{"compound": "Co_Al substitutional defect at the (112) symmetric [11̄0]-tilt grain boundary in θ-CuAl₂", "system": "one impurity atom per 0.83 nm²", "method": "RPBE", "remark": "not checked against measurements; a lower, rearranged form isn't counted; the fracture surfaces are metastable", "change in ideal work of separation per segregant atom, Rice-Wang thermodynamic model, segregant remaining at its as-fractured site (negative if embrittling) [eV]": 0.76}
{"compound": "hcp-Ru STGB (112̄1)[11̄00] with N solute", "system": "one impurity atom per 0.84 nm²", "method": "DFT (PBEsol)", "remark": "only its sign in r2SCAN was checked against measurements", "Rice-Wang embrittlement energy per solute atom, signed negative for embrittlers and positive for cohesion enhancers, solute at its lowest-energy site on either fracture surface [eV]": -2.17}
{"compound": "interfacial W at coincident Mo(110)/TiN(001)", "system": "area per solute 0.84 nm², supercell with 12:10 surface cells, rotation angle 26.2°, in-plane strains in TiN of -1.9% and -4.1%", "method": "DFT (r2SCAN)", "remark": "this method missed its lab check; an idealized interface, with no sites tried inside the TiN; the fracture surfaces are metastable", "free-surface minus interface segregation energy per solute atom (Rice-Wang, negative = embrittling), with the solute on the TiN fracture surface [eV]": 5.35, "ΔW_sep/A, solute on the TiN fracture surface [J m⁻²]": 1.02}
{"compound": "S at the Σ13 (320)[001] symmetric tilt grain boundary in fcc Cu", "system": "one impurity atom per 0.69 nm²", "method": "DFT (PBEsol)", "remark": "only its sign in r2SCAN was checked against measurements", "Rice-Wang embrittlement energy per solute atom, signed negative for embrittlers and positive for cohesion enhancers, solute at its lowest-energy site on either fracture surface [eV]": -1.62}
{"compound": "interstitial C at the metastable form of the coincidence interface of RuAl(110) with O-terminated α-quartz SiO2(0001)", "system": "one solute atom per 1.26 nm², matched at 10:6 surface cells, rotated by 0°, SiO2 strained by 1.1% and -1%", "method": "DFT (r2SCAN)", "remark": "this method missed its lab check; an idealized interface, with no sites tried inside the SiO2; the partner has distorted; the clean interface may be only metastable; the host has moments that may be an artifact; the interface was relaxed in a higher electronic state; the conductor would break within itself first; the fracture surfaces are metastable; the bare oxygen-rich face may have a lower form", "free-surface minus interface segregation energy per solute atom (Rice-Wang, negative = embrittling), with the solute on the RuAl fracture surface [eV]": -0.17, "ΔW_sep/A, solute on the RuAl fracture surface [J m⁻²]": -0.02}
{"compound": "Sn-doped Σ9 (114)[11̄0] symmetric tilt grain boundary in bcc Mo", "system": "one impurity atom per 0.84 nm²", "method": "DFT (r2SCAN)", "remark": "only its sign was checked against measurements", "Rice-Wang embrittlement energy per solute atom, signed negative for embrittlers and positive for cohesion enhancers, solute at its lowest-energy site on either fracture surface [eV]": -1.73, "ΔW_sep per unit area with the solute on its preferred fracture surface, at the most stable site [J m⁻²]": -0.33}
{"compound": "interstitial C at the metastable form of the coincidence interface of tetragonal MoSi2(110) with O-terminated α-quartz SiO2(0001)", "system": "area per solute 1.59 nm², supercell with 9:7 surface cells, rotation angle 19°, in-plane strains in SiO₂ of 4.4% and 4%", "method": "RPBE", "remark": "the same calculation in r2SCAN missed its lab check; an idealized interface, with no sites tried inside the SiO2; the partner has distorted; the clean interface may be only metastable; the conductor would break within itself first; the fracture surfaces are metastable; the bare oxygen-rich face may have a lower form", "free-surface minus interface segregation energy per solute atom (Rice-Wang, negative = embrittling), with the solute on the MoSi₂ fracture surface [eV]": 0.42}
{"compound": "interstitial O at the Σ5 (210)[001] symmetric tilt grain boundary in CsCl-type RuAl", "system": "one solute atom per 1.19 nm²", "method": "DFT (PBEsol)", "remark": "not checked against measurements", "change in ideal work of separation per segregant atom, Rice-Wang thermodynamic model, segregant remaining at its as-fractured site (negative if embrittling) [eV]": -1.48}
{"compound": "Cl on the Mo site at the coincidence interface between tetragonal MoSi₂(110) and Ta-terminated TaN(0001) in the WC structure", "system": "area per solute 0.71 nm², supercell with 4:9 surface cells, rotation angle 0.1°, in-plane strains in TaN of 2.8% and 2.5%", "method": "DFT (PBEsol)", "remark": "the same calculation in r2SCAN missed its lab check; an idealized interface, with no sites tried inside the TaN; the conductor would break within itself first", "free-surface minus interface segregation energy per solute atom (Rice-Wang, negative = embrittling), with the solute on the TaN fracture surface [eV]": -5.34}
{"compound": "Ti segregant at the N-terminated Cu(111)/WC-type TaN(0001) coincidence interface", "system": "area per solute 0.66 nm², supercell with 4:3 surface cells, rotation angle 30°, in-plane strains in TaN of -0.6% and -0.6%", "method": "DFT (r2SCAN)", "remark": "this method missed its lab check; an idealized interface, with no sites tried inside the TaN; the two sides sheared, so it depends on the coverage; the fracture surfaces are metastable", "Rice-Wang strengthening energy per solute atom (positive = strengthening, negative = embrittling), solute remaining on the Cu surface [eV]": 3.09, "change in work of separation per unit area (solute on the Cu fracture surface) [J m⁻²]": 0.75}
{"compound": "Ti at the coincidence interface of Cu(111) with Ru(0001)", "system": "one solute atom per 0.72 nm², matched at 13:12 surface cells, rotated by 16.1°, Ru strained by -2.7% and -2.7%", "method": "DFT (PBEsol)", "remark": "the same calculation in r2SCAN missed its lab check; an idealized interface, with no sites tried inside the Ru; the conductor would break within itself first", "Rice-Wang strengthening energy per solute atom (positive = strengthening, negative = embrittling), solute remaining on the Ru surface [eV]": 0.28}
{"compound": "P substituting for Mo at the (103)[010] symmetric tilt grain boundary in C11b MoSi2", "system": "one solute atom per 0.99 nm²", "method": "RPBE", "remark": "not checked against measurements", "Rice-Wang embrittlement energy per solute atom, signed negative for embrittlers and positive for cohesion enhancers, solute at its lowest-energy site on either fracture surface [eV]": -3.06}
{"compound": "P impurity at the Σ5 (210)[001] symmetric tilt grain boundary in face-centered cubic Ir", "system": "one impurity atom per 0.83 nm²", "method": "RPBE", "remark": "only its sign in r2SCAN was checked against measurements; the fracture surfaces are metastable", "change in ideal work of separation per segregant atom, Rice-Wang thermodynamic model, segregant remaining at its as-fractured site (negative if embrittling) [eV]": -1.40}
{"compound": "C on the Si site at the (111) twin boundary in MnP-type NiSi", "system": "one impurity atom per 1.14 nm²", "method": "DFT (PBEsol)", "remark": "not checked against measurements; the cut leaves faces that lie above the crystal's plain ones", "change in ideal work of separation per segregant atom, Rice-Wang thermodynamic model, segregant remaining at its as-fractured site (negative if embrittling) [eV]": 0.13}
{"compound": "Cl substituting for Al at the coincidence interface of Al3Sc(111) with Ti-terminated TiN(111)", "system": "one solute atom per 0.87 nm², matched at 1:4 surface cells, rotated by 0°, TiN strained by -3.4% and -3.4%", "method": "DFT (PBEsol)", "remark": "the same calculation in r2SCAN missed its lab check; an idealized interface, with no sites tried inside the TiN; the conductor would break within itself first", "free-surface minus interface segregation energy per solute atom (Rice-Wang, negative = embrittling), with the solute on the Al₃Sc fracture surface [eV]": -2.29}
{"compound": "Ti substitution for Si at the (112)[11̄0] symmetric tilt GB in C11b-type WSi₂", "system": "one impurity atom per 0.82 nm²", "method": "RPBE", "remark": "not checked against measurements", "Rice-Wang embrittlement energy per solute atom, signed negative for embrittlers and positive for cohesion enhancers, solute at its lowest-energy site on either fracture surface [eV]": 0.42}
{"compound": "interstitial H at the coincidence interface of tetragonal MoSi2(110) with bcc Ta(110)", "system": "1.06 nm² of interface per solute atom, supercell with 3:7 surface cells, rotation angle 24.7°, in-plane strains in Ta of 1.4% and -3.1%", "method": "DFT (r2SCAN)", "remark": "this method missed its lab check; an idealized interface, with no sites tried inside the Ta; the conductor would break within itself first", "Rice-Wang strengthening energy per solute atom (positive = strengthening, negative = embrittling), solute remaining on the Ta surface [eV]": -0.66, "change in work of separation per unit area (solute on the Ta fracture surface) [J m⁻²]": -0.10}
{"compound": "Mo substituting for Rh at the Σ5 (310)[001] symmetric tilt grain boundary in CsCl-type RhAl", "system": "one solute atom per 0.84 nm²", "method": "DFT (PBEsol)", "remark": "not checked against measurements", "Rice-Wang embrittlement energy per solute atom, signed negative for embrittlers and positive for cohesion enhancers, solute at its lowest-energy site on either fracture surface [eV]": 0.82}
{"compound": "interstitial O at the coherent interface of C54 TiSi2(001) with O-terminated α-quartz SiO2(0001)", "system": "one solute atom per 0.59 nm², matched at 1:1 surface cells, rotated by 0.1°, SiO2 strained by -2.9% and -3.4%, with a the shortest axis and c the longest", "method": "RPBE", "remark": "the same calculation in r2SCAN missed its lab check; an idealized interface, with no sites tried inside the SiO2; the fracture surfaces are metastable; the conductor would break within itself first; the bare oxygen-rich face may have a lower form", "free-surface minus interface segregation energy per solute atom (Rice-Wang, negative = embrittling), with the solute on the TiSi₂ fracture surface [eV]": -1.07}
{"compound": "interstitial H at the Σ5 symmetric tilt grain boundary (310)[001] in CoSi₂ with the fluorite (CaF2) structure", "system": "one impurity atom per 0.89 nm²", "method": "RPBE", "remark": "not checked against measurements; the host has moments that may be an artifact; the fracture surfaces are metastable", "Rice-Wang embrittlement energy per solute atom, signed negative for embrittlers and positive for cohesion enhancers, solute at its lowest-energy site on either fracture surface [eV]": -0.57}
{"compound": "Ni segregated at the Σ9 (221)[11̄0] symmetric tilt grain boundary in fcc Rh", "system": "one impurity atom per 0.87 nm²", "method": "DFT (PBEsol)", "remark": "only its sign in r2SCAN was checked against measurements", "Rice-Wang embrittlement energy per solute atom, signed negative for embrittlers and positive for cohesion enhancers, solute at its lowest-energy site on either fracture surface [eV]": -0.19}
{"compound": "Sn impurity at the Σ5 (310)[001] symmetric tilt grain boundary in face-centered cubic Au", "system": "one impurity atom per 0.54 nm²", "method": "DFT (r2SCAN)", "remark": "only its sign was checked against measurements", "Rice-Wang embrittlement energy per solute atom, signed negative for embrittlers and positive for cohesion enhancers, solute at its lowest-energy site on either fracture surface [eV]": -0.52, "ΔW_sep per unit area with the solute on its preferred fracture surface, at the most stable site [J m⁻²]": -0.15}
{"compound": "Ru(0001)/bcc Ta(110) CSL heterointerface containing C", "system": "0.76 nm² of interface per solute atom, supercell with 6:5 surface cells, rotation angle 19.5°, in-plane strains in Ta of 0.2% and -1.8%", "method": "DFT (PBEsol)", "remark": "the same calculation in r2SCAN missed its lab check; an idealized interface, with no sites tried inside the Ta; the conductor would break within itself first", "Rice-Wang strengthening energy per solute atom (positive = strengthening, negative = embrittling), solute remaining on the Ru surface [eV]": 0.14}
{"compound": "Ag at the Cu(111)/TiN(111) coincidence interface with N-terminated TiN", "system": "area per solute 0.66 nm², supercell with 4:3 surface cells, rotation angle 30°, in-plane strains in TiN of -2.4% and -2.4%", "method": "DFT (r2SCAN)", "remark": "this method missed its lab check; an idealized interface, with no sites tried inside the TiN", "free-surface minus interface segregation energy per solute atom (Rice-Wang, negative = embrittling), with the solute on the TiN fracture surface [eV]": -0.24, "ΔW_sep/A, solute on the TiN fracture surface [J m⁻²]": -0.06}